Task: estimate the DFT (r2SCAN) result for S on the Cu site at the CSL interface between Al-terminated θ-CuAl₂(001) and Ta-terminated TaN(0001) in the WC structure (energetically preferred site, 1.08 nm² of interface per solute atom, 3:15 surface cells matched at 15°, mismatch strain of 0.1% and -3.7% taken up by TaN) (remark: an idealized interface, with no sites tried inside the TaN).
Answer: closest S-Cu separation at the solute atom 2.20 Å, closest S-Al separation at the solute atom 2.26 Å, Bader charge of the S solute -1.70 e and site volume of the S solute from Voronoi tessellation 16.8 Å^3

Task: estimate the hybrid DFT (HSE06) result for a pair made of an In dopant on a Hf site and an Y dopant on a Hf site in monoclinic hafnia (charge -1, spin 1/2, about C1 symmetry, nucleus: O with 3 Hf at 2.06 to 2.13 Å, 2.54 Å from the atom with the most spin) (remark: this charge is never the stable one).
Answer: integrated p spin density inside the atomic PAW sphere 0.061 electrons

Task: estimate the DD-r²SCAN result for a C dopant on an O site in rutile tin dioxide (P4₂/mnm, No. 136) (overall spin moment 1 μB when the defect charge is +3, 0 μB when it is +2) (remark: it has rearranged away from the named sites; the same atoms are lower as another defect; such values missed their lab check).
Answer: E_abs for electron photoemission to the conduction band from q = +2 (vertical) 3.74 eV and vertical optical emission energy, defect to valence band, charge +2 before capture 0.25 eV

Task: estimate the result of a mean-field microkinetic model on rev-vdW-DF2 (worse than guessing on published processes) for thermal (plasma-free) ALD of Ir on Ir(111), IrH(PF₃)₄ + H₂O₂ chemistry (doses: 10 Pa for 2 s then 100 Pa for 10 s, with 5 s purges) (remark: this model missed its lab check; etching; that may be false, as this functional puts deposition too far uphill; the outcome rests on a by-product's vapour pressure, which is very unsure; etching may be this functional's error).
Answer: net Ir loading per cycle at T = 400 °C -5.6 atoms/nm²